According to RPBE//rev-vdW-DF2, H2O* + Cl* -> HCl* + OH* on Al/Cu-terminated η2 CuAl (001) (lattice parameters b < c < a) (remark: a lower minimum lies just before the saddle) has an activation energy E_a (reference: reactants adsorbed separately) of 0.94 eV. According to PBE0-D3(BJ)//ωB97X-D3(BJ), the addition reaction WO2Cl2 + HCOOH → WO(HCOO)(OH)Cl2 in the gas phase (remark: not checked against measurements) has an enthalpy change from reactants to products at 298 K of -43.7 kJ/mol. According to rev-vdW-DF2, the band of the O-H stretch of weakly hydrogen-bonded OH bonded to Si (2 modes per cell) at the reacting site before the step O-Ru(C5H5)* + HCOOH → O-Ru(O2CH)* + CpH (earlier: RuCp2 binds at O-H and loses Cp as CpH) on α-cristobalite SiO2(101) with 4.9 single silanols per nm² (1.6 nm² cell) (remark: such values missed their lab check in r2SCAN+rVV10) has an intensity-weighted average harmonic wavenumber of 3526 1/cm. According to ωB97X-D3(BJ), the vapor-phase oxidative insertion of the acetylacetonate complex Rh(acac) into HBr yielding RhH(acac)Br (acac: acetylacetonate) (remark: a ground state's spin is unsure) has a net charge on the Rh atom in reactant 1 by Hirshfeld partitioning of 0.36 e. At the rev-vdW-DF2 level, H2* dissociation to 2 H* on tetragonal-phase WSi2(112) (Si-terminated, 8.0 Cl/nm² precoverage) (1.24 nm² surface supercell) (remark: this method missed its lab check on clean surfaces' barriers; the layer has a lower arrangement that the search missed; the surface itself rearranges; may include a further rebuilding of the surface; the saddle is mainly another motion than the bond's breaking) shows a TS energy vs. gas-phase reactant of 0.61 eV. At the CCSD(T)//ωB97X-D3(BJ) level, the gas-phase ligand exchange SiH2Br2 + SiH4 → SiH3Br + SiH3Br (remark: not checked against measurements) shows an enthalpy change from reactants to products at 298 K of 3.5 kJ/mol. According to rev-vdW-DF2, Ir(cyclo[CH2CHCHCHCHCH])(EtCp)* on Ir(100) (remark: an adsorbate's ring lies on the surface, and has nearly left its metal) has a sum of net atomic Bader charges over the adsorbate of -0.18 e, a work function change upon adsorption at one adsorbate per 1.86 nm² of -1.21 eV and a harmonic ν_max of the adsorbate of 3045 1/cm. According to r2SCAN ΔSCF on r2SCAN+rVV10 geometries, a surface W atom (bonded to 10 W, and to O and Cu of the adsorbate; level with the adsorbate-free surface's top heavy atom) beside the adsorbed product of the step Cu(acac)2 → Cu(acac)* + acac* on W(110) (clean surface) (adsorbate coverage of 0.88 per nm²) (remark: its lab check passed, but had no case like this; the product may have lower forms) has a W 4f7/2 binding energy (referenced to the Fermi level, calibrated to one measured line) of 31.33 eV, an E_B(W 4f7/2) − E_B(substrate W 4f7/2) of -0.06 eV, an initial-state contribution to the W 4f7/2 core-level shift relative to the substrate peak of 0.03 eV and a W 4f7/2 final-state shift vs. the substrate line of -0.09 eV. At the level of a mean-field microkinetic model on r2SCAN+rVV10//rev-vdW-DF2 (worse than guessing on published processes), thermal atomic layer deposition of TiSi on Si-terminated TiSi(210) (cell setting b < c < a) using TiI4 followed by SiHCl3 and then H2 (doses: 10 Pa for 2 s then 100 Pa for 10 s then 100 Pa for 10 s, with 5 s purges) (remark: this model missed its lab check; some by-products' volatility is assumed; no growth of TiSi; that may be false, as this functional puts deposition too far uphill; the outcome rests on a by-product's vapour pressure, which is very unsure) shows a net Si gain per ALD cycle at a substrate temperature of 200 °C of 0.00 atoms/nm² and a net Ti gain per ALD cycle at a substrate temperature of 200 °C of 0.00 atoms/nm². At the LAK on r2SCAN geometries level, an O atom (bonded to 1 In and 2 Ga; 2.80 Å from the defect) at an O vacancy holding two H (charge 0; as two H on metals; the missing O was bonded to 3 Ga; nearest metals Ga at 1.9 Å, Ga at 2.3 Å, Ga at 2.4 Å, Ga at 2.9 Å and Ga at 3.0 Å) in a-InGaO (In:Ga = 1:2) (remark: such values missed their lab check; a learned potential made the glass) shows an oxygen-17 quadrupolar coupling C_Q of 4.97 MHz. At the r2SCAN+rVV10 level, the reaction Zn* + 2 F* + HCl(g) → Zn vacancy + ZnFCl(g) + HF(g) at a top Zn atom (originally bonded to 5 F) on (101) ZnF2 (surface unit cell of 1.32 nm²) (remark: this method missed its lab check on which materials etch) shows an energy change of the overall reaction per etched atom of 3.05 eV. At the harmonic transition-state theory on rev-vdW-DF2 level, the reaction Rh(hfac)(CO)2* + O* → Rh(CO)2* + CF3C(O)2CHC(CF3)O* on Rh(111) precovered with 7.6 O per nm² (1.57 nm² cell, hfac: hexafluoroacetylacetonate) (remark: this method missed its lab check on clean surfaces' barriers; the layer rearranges into a higher form than its reference, and a lower one may exist; the layer has a lower arrangement that the search missed; the search may have missed a lower arrangement of the layer; the barrier may be too low, as DFT didn't follow the whole path; DFT didn't follow the whole path; may be too fast, as any rise to the separated fragments isn't counted) shows a log₁₀(k_1/s⁻¹), forward step, per site with θ = 1 for each adsorbed reactant, T = 200 °C of -7.3, a log₁₀(k_1/s⁻¹), forward step, per site with θ = 1 for each adsorbed reactant, T = 300 °C of -4.0 and a log₁₀(k_1/s⁻¹), forward step, per site with θ = 1 for each adsorbed reactant, T = 400 °C of -1.6. According to rev-vdW-DF2//r2SCAN+rVV10, the reaction Y* + F* + H2(g) → YH* + HF(g) at a top Y atom (originally bonded to 3 O and 3 F) on fluorinated bixbyite Y2O3(111), with 3.1 F per nm² (1.94 nm² cell) (remark: not checked against measurements) has a reaction energy of the ligand uptake step of 2.38 eV. According to TASK, the C interstitial near the Al2O3/4H-SiC(0001) interface (1.0 Å into the amorphous Al2O3 from interface 1, the Si face, (0001), of 4H-SiC against Al2O3, bonded to 1 O + 1 Si at charge +2, bonded to 1 Al + 1 H + 1 O + 1 Si at charge -2) (remark: one site in one model; shallow levels aren't counted; includes a wider rearrangement of the stack; the defect moves or rebonds away from this site) has a most stable defect charge state at the valence-band edge of 4H-SiC of 2 e and a q at E_F = E_CBM (4H-SiC) of -2 e. At the r2SCAN meta-GGA level, an O atom (bonded to 3 In at 2.00 to 2.15 Å) in amorphous In-Ga-Zn oxide (In:Ga:Zn = 4:1:1) (defect-free, quenched sample 6) (remark: such values missed their lab check; a learned potential made the glass) shows an oxygen-17 quadrupolar coupling C_Q of 5.65 MHz and an asymmetry η_Q of the quadrupole coupling tensor of 0.30. According to optB88-vdW//rev-vdW-DF2, the AlCl3/Ni(111) adsorption system (remark: the same calculation in rev-vdW-DF2 missed its lab check; some starts fell apart, so it may be short-lived) has an adsorption energy ΔE_ads (exothermic negative) of -1.85 eV and a ΔE_f (vs. Al(s), HCl(g), H2(g)) of -5.13 eV. According to HISS, an arsenic vacancy with H added, close to the interface between Al2O3 and As-terminated In0.5Ga0.5As(001) (top interface Al2O3/In0.5Ga0.5As(001) with As termination, no. 1, 1.1 Å on the In0.5Ga0.5As side) (remark: one site in one model; not checked against measurements) has a H binding energy at fixed charge state q = +2 (free-atom reference, positive = bound) of 3.28 eV, a H binding energy at fixed charge state q = +1 (free-atom reference, positive = bound) of 2.43 eV, an E_bind(H) (relative to the isolated atom, ε_F at the VBM of In0.5Ga0.5As, positive if exothermic) of 2.61 eV, an E_b vs. free H atom (E_F = E_v + E_g/2 in In0.5Ga0.5As, > 0 if bound) of 2.97 eV and an energy released on binding a free H atom with the Fermi level at the bottom of the In0.5Ga0.5As conduction band of 2.55 eV. At the ωB97X-D3(BJ) level, the TS of the protolysis Hf(OH)2I2(g) + H2O(g) → Hf(OH)3I(g) + HI(g) (reaction path with spin multiplicity 1) shows a magnitude of the imaginary wavenumber of 362 1/cm and a Hirshfeld charge of the first reactant fragment of 0.06 e. At the HSE06 hybrid DFT level, a substitutional yttrium impurity at the hafnium site (Y_{Hf}) in ferroelectric orthorhombic hafnium oxide (charge +1, spin 1, about C1 symmetry, nucleus: O with 3 Hf at 2.13 to 2.27 Å and 1 O at 2.33 Å, with the most spin) (remark: a lower, rearranged state exists; the defect's images may have set the spin's place; the electron may be partly the host's own) shows a ¹⁷O principal hyperfine coupling constant (smallest in magnitude) of 16.9 MHz, an intermediate-magnitude principal value of the ¹⁷O hyperfine tensor of 19.1 MHz, a largest-magnitude principal value of the ¹⁷O hyperfine tensor of -118 MHz and a core-polarization contribution to the ¹⁷O isotropic hyperfine coupling constant of 39.6 MHz. At the binary-encounter-Bethe (BEB) theory on G0W0 levels//ωB97X-D3(BJ) level, gaseous TiFCl3 (name: trichlorofluorotitanium) (remark: not checked against measurements) shows a peak electron-impact total ionization cross section (TICS) of 14.0 Å² and an electron energy at the peak of the ionisation cross section of 77 eV. At the HSE06 hybrid DFT level, the fluorine–nitrogen-vacancy complex in the vicinity of the Si(001)–Si3N4 interface (in the amorphous Si3N4, 2.1 Å away from interface 1) (remark: one site in one model; shallow levels aren't counted; includes a wider rearrangement of the stack; the defect moves or rebonds away from this site) shows a defect charge stable across the Si bandgap of 0.00 e. At the r2SCAN meta-GGA level, a nitrogen–nitrogen defect pair (N_{S}–N_{S}) in 2H-tungsten disulfide (P6_3/mmc, hexagonal) (2H polytype, at the measured lattice, charge 0, Cs symmetry, local vibrational mode: the 5th highest of 8, shared by the defect's N and N) shows a mode kinetic energy fraction on the second of the defect's two N atoms of 0.63, a mode kinetic energy fraction on one of the two defect N atoms of 0.31 and an angle of the mode eigenvector to the crystallographic c axis at the second of the defect's two nitrogen atoms of 85 degrees. According to optB88-vdW on rev-vdW-DF2 geometries, an ordered monolayer of the aminosilane C8H21NSi (O-H* + R-SiMe2(NMe2) → O-SiMe2R* + HNMe2, R = butyl) on hydroxylated wurtzite ZnO(0001), with 5.6 bridging OH per nm² (remark: this kind of calculation missed its lab check; the polar slab has an unscreened field) has a molecular surface concentration (2.22 or 2.77, whichever has the lower energy per molecule) of 2.77 molecules/nm². At the r2SCAN meta-GGA level, FeAl (Pm-3m) (in tension along [111], other stresses relaxed) (remark: a lower, probably false magnetic state was set aside; run without spin, though a magnetic state lies lower at the highest stress; past the first instability in r2SCAN) shows a frequency of the softest non-translational phonon mode in a small supercell under 17.5% tensile strain (negative values denote imaginary modes) of -1.22 THz and a frequency of the softest non-translational phonon mode in a small supercell under 20% tensile strain (negative values denote imaginary modes) of -3.14 THz. At the binary-encounter-Bethe (BEB) theory on G0W0 levels//ωB97X-D3(BJ) level, gaseous Mg(OEt)2 (name: diethoxomagnesium) (remark: not checked against measurements) shows a total cross section for ionization by electron impact at 10 eV of 0.0684 Å², a total cross section for ionization by electron impact at 12 eV of 0.885 Å², a total cross section for ionization by electron impact at 15 eV of 2.67 Å², a total cross section for ionization by electron impact at 20 eV of 6.72 Å², a total cross section for ionization by electron impact at 30 eV of 12.6 Å² and a total cross section for ionization by electron impact at 50 eV of 17.4 Å². At the harmonic transition-state theory on r2SCAN+rVV10//rev-vdW-DF2 level, the decomposition of TaF5* to TaF4* + F* over silicon-terminated TaSi2(10-12) with preadsorbed chlorine (7.9 atoms/nm²) (1.53 nm² surface supercell) (remark: the same calculation in rev-vdW-DF2 missed its lab check on clean surfaces' barriers; the surface itself rearranges; counts from the reactant's rearranged layer; the top may be too high, as its layer is in a higher form than the reactant's; may include a further rebuilding of the surface; may be too fast, as any rise to the separated fragments isn't counted) shows a log10 of the probability of reaction per impinging gas molecule at 300 °C, provided the layer does not block it of -16.1. According to harmonic transition-state theory on rev-vdW-DF2, the reaction Ni(iPr-amd)2* → Ni(CH3CH(CH3)NC(CH2)NCH(CH3)CH3)(iPr-amd)* + H* on Ni/Si-terminated NiSi(111) precovered with 1.3 N(CH3)2 per nm² (1.54 nm² cell, iPr-amd: N,N'-diisopropylacetamidinate) (remark: this method missed its lab check on clean surfaces' barriers; the layer rearranges into a higher form than its reference, and a lower one may exist; may be too fast, as any rise to the separated fragments isn't counted) has a log10(k_1/s⁻¹), forward step, T = 200 °C of 2.1, a log10(k_1/s⁻¹), forward step, T = 300 °C of 4.0 and a log10(k_1/s⁻¹), forward step, T = 400 °C of 5.2. According to DFT (PBEsol), rutile TiO2 codoped with 1 B_Ti and 1 Ta_Ti per 16 f.u. (energetically most favorable arrangement found, no external stress, P1 space group, axes of the rutile parent cell with a ≤ b, single-domain fixed-cell response at 0 K) (remark: the same calculation in r2SCAN+rVV10 missed its lab check; the rutile cell can't hold a distortion that may lower it; the cell is polar, so this may be a frozen ferroelectric's response; undoped rutile TiO2 comes out much too soft) has a mean zero-frequency dielectric permittivity ε(0) of 190, a total (electronic + ionic) dielectric constant along a of 150, a static ε_r along b of 162 and a total (ionic + electronic) dielectric constant in the c direction of 258. According to ωB97X-D3(BJ), the gas-phase protolysis Pt(MeCp)(CH3)2Cl + HCl → Pt(MeCp)(CH3)Cl2 + CH4 has a 298 K reaction entropy at 1 bar of -8.9 J/(mol K) and a reaction zero-point energy change ΔE_ZPE of 6.5 kJ/mol. According to HISS, regular Al-O bond near the a-Al2O3/a-Si3N4 interface (1.1 Å into the amorphous Al2O3 from interface 1, total charge 0, reaction: Al-O + H2 → Al-H + H-O) (remark: one path at one site in one model; not checked against measurements) has an initial-state energy, E_IS, with the lone neutral site and H2 in the gas phase as the energy zero of 0.52 eV, an energy of the transition state with respect to the neutral site plus free H2 of 2.05 eV and a final-state energy relative to the isolated neutral site and gas-phase H2 of 1.48 eV. According to rev-vdW-DF2, on-surface decomposition of Al(N(CH3)2)3F* to Al(N(CH3)2)3* and F* on D0₂₃ ZrAl3(110) with Al termination has an aluminum-fluorine distance in the activated complex (bond being broken) of 2.37 Å, a TS imaginary mode frequency with a frozen slab (absolute value) of 78 1/cm, a transition-state net Bader charge of the adsorbate of -1.65 e and a change in forward activation energy on including zero-point energy of -0.08 eV. At the B3LYP-D4/C-PCM level, the 1st TS of In-N scission in InN wet etching (etchant HF, water solvent, cluster model In(NH2)2(NH3)-NHIn(NH2)2(NH3)) (3 further explicit waters, etchant at 1 mol/L, a path on which the metal first binds the new group; at this point: In-F forms) shows a length of the In–N bond to the leaving group of 2.184 Å, a magnitude of the imaginary wavenumber of 81 1/cm, a length of the forming In–F bond of 2.693 Å and an attack angle relative to the bond to the leaving group of 78 degrees.